At the rev-vdW-DF2 level, RuCp2 adsorbed on Ru(0001) precovered with 3.8 NH per nm² (1.59 nm² cell) (remark: this method missed its lab check on clean surfaces; it binds differently on the clean surface) shows a change in adsorption energy from the clean surface (positive if weaker) of 0.41 eV.